DFT results

We ran rev-vdW-DF2 on (SCl2)(I2) (C2/c) and found that its formation energy is -0.10 eV atom⁻¹.
We ran r²SCAN+rVV10 on Sr4Ga3GeN2 (Pm) and found that its formation energy is -0.75 eV atom⁻¹.
When YNiAsH (P3m1) is calculated with r²SCAN, the magnetization M is 0.00 μB per atom.
When Y2SiCl2 (P63mc) is calculated with HSE06, the calculated band gap is 0.35 eV.
We ran r²SCAN+rVV10 on Tl3BS3 (P21/m) and found that its highest hole effective mass in any crystal direction is 2.59 mₑ, its energy separation between the highest and second-highest valence bands at the VBM k-point is 0.67 eV, its minimum energy separation to the next conduction band for states near the CBM is 0.36 eV, its minimum energy spacing between the highest and second-highest valence bands near the band edge is 0.43 eV and its limited electron density-of-states effective mass is 0.63 mₑ.
We ran r²SCAN on Rb2ZrS2Cl2 (I4/mmm) and found that its formation energy is -1.99 eV atom⁻¹.
We ran r²SCAN with spin-orbit coupling on RbNbO3 (Pm-3m) and found that its bandgap computed using r2SCAN with SOC is 1.85 eV.
When Be3Al3C3N (R3m) (temperature: 300) is calculated with r²SCAN, the lattice thermal conductivity along the most conductive direction at 300 K (BTE, r2SCAN) is 25.19 W m⁻¹ K⁻¹, the lowest directional κL at 300 K (r2SCAN) is 24.98 W m⁻¹ K⁻¹, the lattice thermal conductivity anisotropy κ_max/κ_min at 300 K (r2SCAN) is 1.0, the average LTC at 300 K excluding isotope scattering, from r2SCAN Boltzmann transport calculations is 25.06 W m⁻¹ K⁻¹, the mean fractional phonon linewidth ⟨Γ/ω⟩ at T = 300 K from r²SCAN is 1.1 % and the fractional contribution of intermode tunnelling to κph at T = 300 K from the phonon Boltzmann equation in r2SCAN is 2 %.